First-principles data

Compound  System  Theory  Remark  Result
L12 ScAl3  r2SCAN structure  LAK + Boltzmann transport with a constant mean free path  not checked against measurements  three-axis average of the transverse orbital MR at a field-mean free path product of 100 T nm 0.44 %; three-axis average of the transverse orbital MR at a field-mean free path product of 1000 T nm 19 %; orbital contribution to the longitudinal magnetoresistance at Bλ = 100 T nm, averaged over x, y and z 0.29 %; orbital contribution to the longitudinal magnetoresistance at Bλ = 1000 T nm, averaged over x, y and z 12 %
low-density non-crystalline InGaZnO4 (mass density 4.75 g/cm³)  O atom (bonded to 2 In and 1 Ga at 1.89 to 2.09 Å), defect-free, quenched sample 6  LAK on r2SCAN geometries  such values missed their lab check; a learned potential made the glass  ¹⁷O NMR quadrupolar coupling parameter C_Q 3.63 MHz
low quartz (SiO2)  complex formed by a H interstitial and an O monovacancy, charge 0, spin 1/2, about C1 symmetry, nucleus: O with 2 Si at 1.62 to 1.63 Å, 1.63 Å from the atom with the most spin  PBEsol on HSE06 geometries  this charge is never the stable one  isotropic ¹⁷O hyperfine constant A_iso -54.2 MHz; anisotropic ¹⁷O hyperfine coupling constant b (A∥ = a + 2b) -11.1 MHz; ¹⁷O quadrupolar coupling constant C_Q -4.52 MHz; site spin magnetisation (Voronoi-cell integration) 0.071 electrons
Ru  migration of the C interstitial, path: the lowest for long-range travel along one line  PBEsol  -  activation barrier for hopping 1.60 eV